| compound | system | functional | remark | result |
|---|---|---|---|---|
| missing O atom with N added, near the boundary of amorphous SiO2 on amorphous InGaZnO4 (model 2) | in the amorphous SiO2, 1.8 Å away from interface 2 | DFT-HSE06 | one site in one model; this method missed its lab check | isotropic N-14 hyperfine coupling of the atom with the most spin (charge state 0) 22.9 MHz |
| an O vacancy with added NH near the interface of amorphous HfO2 on amorphous In2O3 | 0.6 Å into the amorphous In2O3 from interface 1 | DFT-HSE06 | one site in one model; the passivant doesn't stay bonded at the defect; this method missed its lab check | isotropic N-14 hyperfine coupling of the atom with the most spin (charge state +3) 32.3 MHz |
| an O vacancy with added N near the interface of amorphous Al2O3 on amorphous InGaZnO4 | 2.0 Å into the amorphous Al2O3 from interface 2 | DFT-HSE06 | one site in one model; this method missed its lab check | isotropic N-14 hyperfine coupling of the atom with the most spin (charge state 0) 28.9 MHz |